Simulation summary

Task: estimate the DFT-PBEsol result for Co8Au (I4/mmm).
Answer: elastic constant C13 184.0 GPa, elastic constant C33 317.1 GPa, elastic constant C44 150.4 GPa, largest spin moment on one atom 1.694 μB, Poisson's ratio (Hill average) 0.297 and longitudinal speed of sound in a polycrystal 5.784 km/s

Q: What does r²SCAN+D3(BJ)-ATM give for the (110) facet of CuSSc₂ (Cmcm) (10.5 Å thick layer)?
A: The surface energy is 1.69 J/m².

Task: estimate the WC result for a neutral Rh-on-Sb antisite in RhGaSb (F-43m) (24-atom cell).
Answer: density of states within about 0.4 eV of the Fermi level 0.479 states/eV per atom

Task: estimate the DFT-PBEsol result for the Se_As defect in AsSc₃Te₃ (P2₁/m) (1-in-4 replacement).
Answer: substitution energy -0.76 eV

Q: What does MACE-MPA-0 (machine-learned potential) give for the neutral Hᵢ defect in Ga₆Rh₄Sr (P6̄m2) (vs. pure elements, 33 atoms/cell)?
A: The defect formation energy is -0.10 eV.

Task: estimate the rev-vdW-DF2 result for the (110) surface of Sc2RuNi (Fm-3m) (8.9 Å film).
Answer: density of states within about 0.2 eV of the Fermi level 0.704 states/eV per atom

Q: What does DFT (LDA) give for a sheet of MnGeSe4 (P2/m) (2 layers)?
A: The work function is 5.74 eV.

Task: estimate the DFT (r2SCAN) result for AlMoPtTiW₄ (Pm).
Answer: volume 15.5 Å³ per atom